DFT results

Cu2ZnSnS4 (I-4), neutral Cu vacancy (site 2 of 2), 32-atom cell by DFT (PBEsol) → theoretical largest energy gap near the Fermi level 0.390 eV, theoretical E_gap (HOMO-LUMO) 0.000 eV
AlN (Fm-3m), gallium incorporated on the aluminum sublattice, 1 in 16 by PBE0@PBE → theoretical largest energy gap near the Fermi level 5.784 eV, theoretical E_gap (HOMO-LUMO) 5.784 eV; vs measured: undoped AlN (hexagonal): band gap 6.2 eV (300 K, direct)